First-principles data

Formula; Space group; Case; Method; Result
WMoCuAl5; No. 123; -; PBE; DOS within ~0.4 eV of EF 0.162 states/eV per atom
auric oxide(010) surface; No. 43; 9.6 Å thick; PBEsol; electron affinity 6.34 eV